Simulation summary

Calculations on a surface O atom (bonded to 2 Si; 2.9 Å below the surface's top heavy atom; one of 8 alike) of low-cristobalite SiO2(101) with surface chlorine at an areal density of 4.9 nm⁻² with HSE06 ΔSCF on r²SCAN+rVV10 geometries (remark: its lab check passed, but had no case like this) yield an O 1s CEBE (vs. vacuum, calibrated to one measured line) of 538.41 eV.

Calculations on an O atom (bonded to H and O; accepting an H bond from O, donating an H bond to O) of intact adsorbed H2O2 on amorphous HfO2 with a surface OH density of 6.7 nm⁻² (surface concentration Γ = 0.84 nm⁻²) with PBEsol ΔSCF on r²SCAN+rVV10 geometries (remark: its lab check passed, but had no case like this; one small patch, and a learned potential made the glass; less sure, as electrons probably drifted into a level that the hole pulls down) yield a BE(O 1s) relative to E_vac of the surface prior to adsorption (single-line experimental calibration) of 537.86 eV and an O 1s core-level shift with respect to the substrate line of 3.35 eV.

With PBEsol ΔSCF on r²SCAN+rVV10 geometries, we obtain for a surface O atom (bonded to 5 Al; 2.1 Å below the adsorbate-free surface's top heavy atom; one of 3 alike) beside reacted SiMeCl3 (split into CH3Cl2Si (on Al and O) and Cl (on Al)) on clean (0001) face of Al2O3 in the alpha phase (surface concentration Γ = 0.73 nm⁻²) (remark: its lab check passed, but had no case like this; other products may be lower) a BE(O 1s) relative to E_vac of the surface prior to adsorption (single-line experimental calibration) of 536.05 eV and an O 1s core-level shift with respect to the substrate line of 0.59 eV.

With r²SCAN ΔSCF on r²SCAN+rVV10 geometries, we obtain for a surface O atom (bonded to H and Ga, and to Si of the adsorbate; 0.2 Å above the adsorbate-free surface's top heavy atom) beside intact adsorbed SiH2I2 on amorphous InGaZnO4 with a surface OH density of 6.9 nm⁻² (surface concentration Γ = 0.86 nm⁻²) (remark: its lab check passed, but had no case like this; one small patch, and a learned potential made the glass; the surface is metastable, as it has a lower form; at best metastable, as a reacted form is lower) a BE(O 1s) relative to E_vac of the surface prior to adsorption (single-line experimental calibration) of 538.47 eV, an O 1s core-level shift with respect to the substrate line of 3.92 eV, an initial-state contribution to the O 1s core-level shift relative to the substrate peak of 2.49 eV and a relaxation contribution to the O 1s chemical shift with respect to the substrate peak of 1.43 eV.

With r²SCAN ΔSCF on HSE06 geometries, we obtain for the mean line of the regular O atoms inside the amorphous SiO2 in a stack of amorphous SiO2 on β-Ga2O3(-201) (remark: one small model of the interface; includes this model's interface dipole) a core-level O 1s binding energy (from the valence band maximum of β-Ga2O3, calibrated to one measured line) of 530.13 eV.

With PBEsol ΔSCF on r²SCAN+rVV10 geometries, we obtain for an O atom (bonded to C; one of 3 alike) of intact adsorbed W(CO)6 on Ru(0001) (clean surface) (surface concentration Γ = 0.99 nm⁻²) (remark: its lab check passed, but had no case like this; at best metastable, as a reacted form is lower; a charge-transfer final state, so the main line may lie higher) an O 1s core-level binding energy (CLBE, Fermi-level reference, aligned to one measured peak) of 532.31 eV.

Calculations on an O atom (in C2H2F3O2; bonded to C, and to Si of the surface) of reacted CF3COOH (turned into C2H2F3O2 (with H from the slab, on Si)) on Si0.5Ge0.5(100)-(2×1):H with one H per dimer atom (surface concentration Γ = 0.82 nm⁻²) with PBEsol ΔSCF on r²SCAN+rVV10 geometries (remark: one random arrangement of the alloy; other products may be lower) yield a BE(O 1s) relative to E_vac of the surface prior to adsorption (single-line experimental calibration) of 536.87 eV.